Simulation summary

CaLaCd2 (No. 225), neutral lanthanum-on-cadmium antisite, 32-atom cell; r²SCAN; density of electronic states g(E) within roughly 0.4 eV on either side of the Fermi level 0.754 states/eV per atom